Simulation summary

harmonic transition-state theory on rev-vdW-DF2 predicts that decomposition of adsorbed Al(CH<sub>3</sub>)<sub>3</sub>I to adsorbed Al(CH<sub>3</sub>)<sub>2</sub>I and adsorbed CH<sub>3</sub> on the Cu(111) surface (remark: this method missed its lab check on barriers; an adsorbate has partly split) has a base-10 logarithm of the forward reaction rate constant in s⁻¹ at 200 °C of 3.8, a base-10 logarithm of the forward reaction rate constant in s⁻¹ at 300 °C of 5.2 and a base-10 logarithm of the forward reaction rate constant in s⁻¹ at 400 °C of 6.2. harmonic transition-state theory on rev-vdW-DF2 predicts that the reaction Mo(cyclo[CCHCHCHCH])(Cp)* → Mo(Cp)* + cyclo[CCHCHCHCH]* on Si-terminated tetragonal MoSi2(112) (remark: this method missed its lab check on barriers) has a base-10 logarithm of the forward reaction rate constant in s⁻¹ at 200 °C of 8.0, a base-10 logarithm of the forward reaction rate constant in s⁻¹ at 300 °C of 9.1, a base-10 logarithm of the forward reaction rate constant in s⁻¹ at 400 °C of 9.8 and a base-10 logarithm of the per-site reverse rate constant in s⁻¹ at 300 °C and unit coverages of -0.1. harmonic transition-state theory on r2SCAN+rVV10//rev-vdW-DF2 predicts that the reaction CH3CH(CH3)OH* → CH3C(CH3)OH* + H* on Ir(111) (remark: the same calculation in rev-vdW-DF2 missed its lab check on barriers) has a base-10 logarithm of the forward reaction rate constant in s⁻¹ at 200 °C of 6.1, a base-10 logarithm of the forward reaction rate constant in s⁻¹ at 300 °C of 7.4, a base-10 logarithm of the forward reaction rate constant in s⁻¹ at 400 °C of 8.4, a base-10 logarithm of the per-site reverse rate constant in s⁻¹ at 300 °C and unit coverages of 4.6 and a log10 of the fraction of gas-phase collisions with the surface that lead to reaction at 300 °C of -0.4. harmonic transition-state theory on rev-vdW-DF2 predicts that SiCl(a) + H(a) → HCl(a) + Si(a) on Rh(211) (remark: this method missed its lab check on barriers; the path may rise further; only an estimate, as no saddle converged; a reactant or product has no intact minimum) has a log10 of the forward rate constant in s⁻¹ at 200 °C, per site at unit coverages of -17.1, a log10 of the forward rate constant in s⁻¹ at 300 °C, per site at unit coverages of -11.6 and a log10 of the forward rate constant in s⁻¹ at 400 °C, per site at unit coverages of -7.8. harmonic transition-state theory on optB88-vdW//rev-vdW-DF2 predicts that the surface reaction SiF<sub>3</sub>* → SiF<sub>2</sub>* + F* on the Si-terminated IrSi(011) surface (axes b < a < c) (remark: the same calculation in rev-vdW-DF2 missed its lab check on barriers) has a base-10 logarithm of the forward reaction rate constant in s⁻¹ at 200 °C of 9.6, a base-10 logarithm of the forward reaction rate constant in s⁻¹ at 300 °C of 10.0, a base-10 logarithm of the forward reaction rate constant in s⁻¹ at 400 °C of 10.4 and a base-10 logarithm of the per-site reverse rate constant in s⁻¹ at 300 °C and unit coverages of 6.7. harmonic transition-state theory on optB88-vdW//rev-vdW-DF2 gives SiH<sub>3</sub>OC(CH<sub>3</sub>)(CHC(CH<sub>3</sub>)(O))* → SiH<sub>2</sub>OC(CH<sub>3</sub>)(CHC(CH<sub>3</sub>)(O))* + H* on the Si-terminated PtSi(011) surface (b < a < c) (remark: the same calculation in rev-vdW-DF2 missed its lab check on barriers; a lower, chelated state may have been missed) a base-10 logarithm of the forward reaction rate constant in s⁻¹ at 200 °C of 6.8, a base-10 logarithm of the forward reaction rate constant in s⁻¹ at 300 °C of 7.7 and a base-10 logarithm of the forward reaction rate constant in s⁻¹ at 400 °C of 8.3. harmonic transition-state theory on optB88-vdW//rev-vdW-DF2 predicts that the reaction MoO(NH)Cl* → MoONCl* + H* on Mo/N-terminated β-Mo2N(001) (remark: the same calculation in rev-vdW-DF2 missed its lab check on barriers) has a base-10 logarithm of the forward reaction rate constant in s⁻¹ at 200 °C of 3.9, a base-10 logarithm of the forward reaction rate constant in s⁻¹ at 300 °C of 5.5, a base-10 logarithm of the forward reaction rate constant in s⁻¹ at 400 °C of 6.7 and a base-10 logarithm of the per-site reverse rate constant in s⁻¹ at 300 °C and unit coverages of 2.1. harmonic transition-state theory on RPBE//rev-vdW-DF2 predicts that the decomposition of adsorbed SiClN(C(CH<sub>3</sub>)(NCH<sub>3</sub>))(CH<sub>3</sub>) to adsorbed N,N'-dimethylacetamidinate and adsorbed SiCl over the Ru/Si-terminated (110) surface of RuSi in the CsCl structure (Me-amd: N,N'-dimethylacetamidinate) has a base-10 logarithm of the forward reaction rate constant in s⁻¹ at 200 °C of 5.9, a base-10 logarithm of the forward reaction rate constant in s⁻¹ at 300 °C of 7.1, a base-10 logarithm of the forward reaction rate constant in s⁻¹ at 400 °C of 7.9 and a base-10 logarithm of the per-site reverse rate constant in s⁻¹ at 300 °C and unit coverages of 9.8.